crystal; space group; functional; result
Mg2Ni3Zn; P63/mmc, No. 194; DFT-r2SCAN; formation energy -0.21 eV per atom
Sc2Cu2In; P42/mnm, No. 136; DFT-r2SCAN; "electrons per atom (filled shells, Sc 3d) 1.9; band centre from the Fermi level (filled shells, Sc 3d) -1.80 eV; electrons per atom (filled shells, Cu 3d) 9.7; band centre from the Fermi level (filled shells, Cu 3d) -3.40 eV; electrons per atom (filled shells, In 5s) 1.2; band centre from the Fermi level (filled shells, In 5s) -5.84 eV"
Na2InVCl6; P1, No. 1; DFT-HSE06; calculated least direct gap 1.90 eV
AlTa3(PO4)6; R3, No. 146; DFT-r2SCAN; elastic constant (C15) 3.4 GPa